DFT results

Hf2N (space group I41/amd), +2.4% uniaxial strain along [110], other dimensions held | r2SCAN | mean nearest-neighbour (NN) spacing: 2.208 Å | shortest center-to-vertex distance in the Hf coordination polyhedron: 2.208 Å | distance from hafnium to the furthest atom in its first coordination sphere: 2.254 Å
Cs2ReF6 (space group P-3m1), +1.5% biaxial strain in the (0001) plane, other dimensions held | r2SCAN | mean nearest-neighbour (NN) spacing: 2.238 Å | shortest center-to-vertex distance in the F coordination polyhedron: 1.978 Å | distance from fluorine to the furthest atom in its first coordination sphere: 1.978 Å
BeTe (space group F-43m), +4.5% shear strain between [110] and [001] | HSE06 | mean nearest-neighbour (NN) spacing: 2.411 Å | shortest center-to-vertex distance in the Te coordination polyhedron: 2.411 Å | distance from tellurium to the furthest atom in its first coordination sphere: 2.467 Å
Co1 Ga4 Ru1 Sc3 (space group P6̄), (0001) biaxial strain, ε∥ = -2.4%, ε⊥ = 0 | r2SCAN | mean nearest-neighbour (NN) spacing: 2.571 Å | shortest center-to-vertex distance in the Sc coordination polyhedron: 2.603 Å | distance from scandium to the furthest atom in its first coordination sphere: 3.249 Å
Mg1 Pb2 Te4 Zn1 (space group R3m), lattice fixed to that of MgCd₂ZnTe₄ | PBEsol | mean nearest-neighbour (NN) spacing: 2.781 Å | mean bond length between the Pb site and its 4 nearest neighbours: 2.991 Å
Cu1 In4 S1 Sb4 (space group R3m), lattice fixed to that of CdIn₄Sb₄S | r2SCAN | mean nearest-neighbour (NN) spacing: 2.719 Å | mean bond length between the Cu site and its 4 nearest neighbours: 2.655 Å
Ag2 Cu2 Pd5 Sn3 (space group Imm2), uniaxially strained by +2.4% along [001], zero transverse strain | r2SCAN | mean nearest-neighbour (NN) spacing: 2.731 Å | shortest center-to-vertex distance in the Ag coordination polyhedron: 2.751 Å | distance from silver to the furthest atom in its first coordination sphere: 3.267 Å
Cu3 F8 Te1 (space group C222), lattice fixed to that of Ag₃TeF₈ | PBEsol | mean nearest-neighbour (NN) spacing: 2.072 Å | mean bond length between the Cu site and its 6 nearest neighbours: 2.317 Å